compound  space group  case  method  volume [Å³/atom]
Zr3Si3N8  R-3m  -  WC  11
Ge$_7$Si$_5$  P3m1  -3% biaxial strain in the (10-10) plane  r²SCAN  21